First-principles data

We ran PET-OMat-S (machine-learned potential) on Li3Fe3NbO8 (R-3m) (-0.75% axial strain in the [0001] direction) and found that its volume per atom is 10.6 Å³/atom. When a nanosheet of Cd3ZnBr8 (keeping the Cd3ZnCl8 lattice) is calculated with HSE06@PBE, the electron affinity is 2.77 eV.